Simulation summary

## HZn₂BO₄ (P2₁)
GGA-PBEsol results
shear modulus (Hill average): 23.28 GPa
Young's modulus (Hill average): 55.34 GPa
Poisson's ratio (Hill average): 0.189

## K3Ir2O6 (R-3), neutral Ir vacancy (site 1 of 3), 44-atom cell
revM06 results
calculated widest gap near the Fermi level: 2.029 eV
calculated gap between filled and empty levels: 2.029 eV
net spin moment of the cell: 3 μB

## Hf₂Ni₃CuAl₂(112̄0) surface (P3m1), 8.2 Å thin film
HSE12s results
density of states within about 0.2 eV of the Fermi level: 0.492 states/eV per atom

## RuPtP, (110) film, about 8 Å thick, with Au for the outermost Pt
r²SCAN results
density of states within about 0.2 eV of the Fermi level: 0.537 states/eV per atom

## AgBSe₂, point defect Ge_B in a sheet, 1 in every 8 substituted
HISS results
remark: doubtful
electron affinity: 4.74 eV

## IrRhNi₂Al₄ (P4/mmm)
HSE results
density of states within about 0.2 eV of the Fermi level: 0.286 states/eV per atom

## La₃Ag₂NiSn₃ (P6̄2m)
SevenNet-l3i5 (machine-learned potential) results
volume: 25.5 Å³ per atom

## Sc₄IrNiCu₂ (R3̄m), neutral point defect V_Cu, 32-atom cell, μ_i = μ_i(pure element)
r2SCAN+SOC results
remark: doubtful: it includes the strain energy of another functional's geometry
defect formation energy: 0.76 eV